| Formula | Symmetry | Method | Volume [Å³ per atom] |
|---|---|---|---|
| NbTaP₂ | No. 8 | MACE-MPA-0 (machine-learned potential) | 15.5 |